Calculated properties

When Be2 F6 Zn1 [C222] is calculated with PBEsol (remark: doubtful: the cell and its end members may not have kept one structure), the enthalpy of mixing ΔH_mix from the P6222 end members BeF2 and ZnF2 is -0.331 meV atom⁻¹.